DFT results

When ScTa3O6 (space group P63/mcm) is calculated with r²SCAN, the energy above competing phases is 38 meV/atom. When the (100) surface of MgTe (space group Fm-3m) is calculated with r²SCAN, the ionization energy is 5.17 eV. When Be₂Si₃O₈ (2 0 -1) (space group C2) is calculated with r²SCAN, the surface energy is 0.94 J/m2. When BiCuTe₂ (space group P3m1) is calculated with r²SCAN (remark: without spin-orbit coupling), the theoretical band gap is 0.73 eV. When Hf₂TiC₃ (space group P-3m1) is calculated with r²SCAN, the phonon-limited resistivity at 300 K is 14.2 μΩ cm. When KB3S5 (space group P1) is calculated with r2SCAN+rVV10, the formation energy is -0.74 eV/atom. We ran r2SCAN+rVV10 on La₃Ac₄Te₈ (space group I4/mmm) and found that its volume is 38.0 Å³/atom. We ran r²SCAN on SrAu₂O₄ (space group I4₁/a) and found that its change of the gap with temperature near 300 K at a fixed lattice, with r2SCAN's phonons is -0.601 meV/K. When Cu9Cd3SnSb3S13 (space group R3c) is calculated with HSE06, the theoretical least direct gap is 2.12 eV, the density is 4.97 g/cm³ and the energy above competing phases is 2 meV/atom. When HfIr₃H (space group Pm-3m) is calculated with r²SCAN, the bulk modulus under hydrostatic pressure is 296 GPa and the highest vibration at Γ, without the longitudinal shift is 208 cm⁻¹. We ran r²SCAN on BaW6Br3Cl11 (space group P1) and found that its volume is 29.9 Å³/atom. When Sc₅O₇ (space group C2/m) is calculated with r²SCAN, the phonon-limited resistivity at 300 K is 56.2 μΩ cm.